Computed values

r2SCAN gives Ti substituting for Ge at the Lomer dislocation in Ge (Fd-3m) (Burgers vector 1/2⟨110⟩, line along ⟨110⟩, glide plane (001), core structure: 5/7 ring, one defect per 16.1 Å of line) (remark: the crystal between the cell's cores is strongly sheared) a d_NN(Ti), bulk, q = 0 of 2.52 Å, a Löwdin atomic charge on Ti in the bulk (q = 0) of 0.95 e and a V_rel in bulk (charge state 0) of 7.1 Å3.
r2SCAN predicts that an extra Ti atom in hydrogenated amorphous silicon nitride (SiN:H) with 20% H (charge +3, mean over cells' lowest sites) (remark: this method missed its lab check; the glass is a bond-switching model) has a shortest interatomic distance from Ti of 1.96 Å.
r2SCAN gives an extra Ti atom in organosilicate glass (SiCOH) whose bridges are one-quarter CH2 (q = +3, average of the lowest-energy sites of the cells) (remark: this method missed its lab check; the glass is a bond-switching model) a shortest interatomic distance from Ti of 1.99 Å.